Simulation summary

Crystal, Space group, Theory, Result
ZrRhIrGa intermetallic, I-4m2, r2SCAN meta-GGA, electric field gradient V_zz at Ir 9.21 ×10²¹ V/m²; η of the EFG at Ir 0.00; absolute value of eQV_zz/h at the iridium nucleus 182 MHz; highest NQR transition frequency for Ir 90.8 MHz
magnesium mercury zinc selenide Mg2HgZnSe4, I-42m, r²SCAN+rVV10, electric field gradient V_zz at Hg 4.07 ×10²¹ V/m²; η of the EFG at Hg 0.00
strontium gold fluoride SrAuF6, P-1, r2SCAN meta-GGA, electric field gradient V_zz at Au -22.3 ×10²¹ V/m²; η of the EFG at Au 0.19
LaIrCuIn5 intermetallic, Imm2, r2SCAN meta-GGA, electric field gradient V_zz at Ir -1.56 ×10²¹ V/m²; η of the EFG at Ir 0.80